First-principles data

WMo3SSe7 (P3m1), neutral Mo-on-Se antisite (Mo_Se) (site 3 of 7), 36-atom simulation cell | rVV10 | total spin magnetic moment of the cell: 2 μB | maximum site-projected spin moment: 1.332 μB
SrSiO3 (Pm-3m), Nb substituting for Si, 25% Nb | LDA | total spin magnetic moment of the cell: 1 μB | maximum site-projected spin moment: 0.404 μB
InGa3Al2N6 (P3m1), neutral vacant N site (Va_N) (site 4 of 6), 36-atom simulation cell | LDA (remark: doubtful) | total spin magnetic moment of the cell: 0.000 μB | maximum site-projected spin moment: 0.000 μB
Cd4MnSe4Te (I-4), Te-site As (As_Te), on 1 of 4 sublattice sites | r2SCAN+rVV10 | total spin magnetic moment of the cell: 19 μB | maximum site-projected spin moment: 4.395 μB
scheelite LiYF4, Y-site Hf (Hf_Y), on 1 of 4 sublattice sites | r2SCAN+D3(BJ) | total spin magnetic moment of the cell: 1 μB | maximum site-projected spin moment: 0.484 μB
CaGe2O5 (P-1), Rh substituting for Ge (site 1 of 3), 1 in 8 | GGA-PBEsol | total spin magnetic moment of the cell: 1 μB | maximum site-projected spin moment: 0.454 μB
KInH (R-3m), neutral vacant K site (Va_K), 24-atom simulation cell | r²SCAN (remark: doubtful: the moment doesn't fit the electron count, so bands are partly filled on this k-mesh) | total spin magnetic moment of the cell: 0.556 μB | maximum site-projected spin moment: 0.045 μB
Cd2ZnS3 (Pmn21), neutral vacant Cd site (Va_Cd) (site 2 of 2), 24-atom simulation cell | r²SCAN (remark: doubtful: the moment doesn't fit the electron count, so bands are partly filled on this k-mesh) | total spin magnetic moment of the cell: 1.564 μB | maximum site-projected spin moment: 0.282 μB
Cs2Sb (Pnma), neutral vacant Sb site (Va_Sb) (11-fold site), 48-atom simulation cell | r2SCAN+rVV10 | total spin magnetic moment of the cell: 0.996 μB
V2Pt3S3Se7, neutral Se vacancy (site 6 of 7) in a sheet, 30-atom cell | GAM (remark: doubtful: the moment doesn't fit the electron count, so bands are partly filled on this k-mesh) | total spin magnetic moment of the cell: 2.165 μB | maximum site-projected spin moment: 1.462 μB
NaAgN2O4 (Fdd2), neutral vacant O site (Va_O) (3-fold site), 32-atom simulation cell | WC | total spin magnetic moment of the cell: 2 μB | maximum site-projected spin moment: 0.997 μB
LiIO3 (P3), Li-site Co (Co_Li), on 1 of 6 sublattice sites | r²SCAN | total spin magnetic moment of the cell: 2.001 μB | maximum site-projected spin moment: 1.960 μB
8H-SiC (P63mc), Si-site Pd (Pd_Si) (site 1 of 4), dopant: Pd, 12.5% | LDA (VWN) (remark: doubtful) | total spin magnetic moment of the cell: 0.171 μB | maximum site-projected spin moment: 0.055 μB
MgIn2Se4 (I-4), In-site Ge (Ge_In) (site 1 of 2), on 1 of 10 sublattice sites | MGGAC | total spin magnetic moment of the cell: 0.993 μB | maximum site-projected spin moment: 0.176 μB
Sn3O4 (P21/c), Sn-site Ta (Ta_Sn) (3-fold site), on 1 of 12 sublattice sites | rVV10 (remark: doubtful: the cell isn't fully relaxed) | total spin magnetic moment of the cell: 1 μB | maximum site-projected spin moment: 0.121 μB
YSeF (P63/mmc), Se-site As (As_Se), on 1 of 8 sublattice sites | r²SCAN (remark: doubtful: the moment doesn't fit the electron count, so bands are partly filled on this k-mesh) | total spin magnetic moment of the cell: 0.778 μB | maximum site-projected spin moment: 0.413 μB
CaAl2O4 (P21/m), Fe substituting for Al (site 1 of 2), 1 in 8 | AM05 | total spin magnetic moment of the cell: 5 μB | maximum site-projected spin moment: 3.961 μB
MnWN2 (P63/mmc), neutral vacant W site (Va_W), 32-atom simulation cell | rVV10 (remark: doubtful) | total spin magnetic moment of the cell: 17.49 μB
rhombohedral BaCN2, C-site B (B_C), on 1 of 12 sublattice sites | AM05 | total spin magnetic moment of the cell: 1 μB | maximum site-projected spin moment: 0.182 μB
WMo2S3Se3 (P3m1), Bi substituting for Se (site 2 of 3), 1 in 12 | HSE06+D3(BJ) (remark: doubtful) | total spin magnetic moment of the cell: 0.000 μB | maximum site-projected spin moment: 0.000 μB
In6GaP3As4 (R3m), As-site Si (Si_As) (site 4 of 4), on 1 of 16 sublattice sites | GGA-PBEsol (remark: doubtful: the moment doesn't fit the electron count, so bands are partly filled on this k-mesh) | total spin magnetic moment of the cell: 0.558 μB | maximum site-projected spin moment: 0.096 μB
NbCl2BrI (Immm), neutral I vacancy, 30-atom cell | r2SCAN+rVV10 | total spin magnetic moment of the cell: 1 μB | maximum site-projected spin moment: 0.162 μB
hexagonal perovskite Ba5Nb4O15, Nb-site Pd (Pd_Nb) (3-fold site), on 1 of 4 sublattice sites | GGA-PBEsol | total spin magnetic moment of the cell: 1 μB | maximum site-projected spin moment: 0.252 μB
lithium niobate-type ZnGeO3, Ge-site Re (Re_Ge), on 1 of 8 sublattice sites | r²SCAN | total spin magnetic moment of the cell: 3 μB
BaMnCO3F2 (P63/m), Ba-site Sr (Sr_Ba), on 1 of 6 sublattice sites | r2SCAN+rVV10 | total spin magnetic moment of the cell: 30 μB | maximum site-projected spin moment: 4.297 μB
KBi2SbO6 (R3), neutral K vacancy, 40-atom cell | OFR2 | total spin magnetic moment of the cell: 1 μB | maximum site-projected spin moment: 0.173 μB
K2CdSnS4 (C2), S-site I (I_S) (site 2 of 2), dopant: I, 25% | TPSS | total spin magnetic moment of the cell: 0.987 μB | maximum site-projected spin moment: 0.318 μB
Y2ZrO5 (C2/c), Cl substituting for O (site 3 of 3), 1 in 20 | r²SCAN | total spin magnetic moment of the cell: 1 μB | maximum site-projected spin moment: 0.187 μB
Ba2Nb5O9 (P4/mmm), Nb-site Fe (Fe_Nb) (4-fold site), on 1 of 10 sublattice sites | HSE | total spin magnetic moment of the cell: 1.67 μB | maximum site-projected spin moment: 3.207 μB
hexagonal InGaO3 (P63/mmc), In-site Na (Na_In), on 1 of 6 sublattice sites | GGA-PBEsol | total spin magnetic moment of the cell: 2 μB | maximum site-projected spin moment: 0.199 μB
GdTlSe2 (R-3m), Tl-site Mg (Mg_Tl), on 1 of 7 sublattice sites | r²SCAN | total spin magnetic moment of the cell: 50 μB | maximum site-projected spin moment: 7.060 μB
α-AgGaO2 (R-3m), Fe substituting for Ga, 1 in 13 | OFR2 | total spin magnetic moment of the cell: 1 μB | maximum site-projected spin moment: 1.040 μB